P on Si's site near the interface of SiO2 on Si(001) (model 3), 1.5 Å into the amorphous SiO2 from interface 2, at a site bonded to 4 O by r2SCAN (remark: one site in one model; one charge is only metastable; includes a wider rearrangement of the stack; not converged with the cell's size; the same calculation in HSE06 missed its lab check) => transition level above valence band of Si (+1/-1) 1.14 eV, transition level above valence band of Si (0/-1) 1.15 eV
an O vacancy near the interface of HfSiO4 on Si(001), 2.7 Å into the amorphous HfSiO4 from interface 1, the upper (001) face of Si against HfSiO4, at a site bonded to 2 Hf + 1 Si by r2SCAN (remark: one site in one model; includes a wider rearrangement of the stack; not converged with the cell's size; a lower structure may be missing; the same calculation in HSE06 missed its lab check) => transition level above valence band of Si (+2/0) 0.51 eV
silicon monovacancy near the interface of HfO2 with the (001) face of silicon, Si side of interface 1 (upper Si(001) face adjoining HfO2), depth 1.7 Å, site with 4 Si neighbors by HSE06 (remark: one site in one model; one charge is only metastable; the defect moves or rebonds away from this site; includes a wider rearrangement of the stack; not converged with the cell's size; this method missed its lab check) => transition level above valence band of Si (0/-1) 1.63 eV, transition level below conduction band of Si (0/-1) -0.50 eV, transition level above valence band of amorphous HfO2 (0/-1) 3.82 eV, transition level below conduction band of amorphous HfO2 (0/-1) 1.74 eV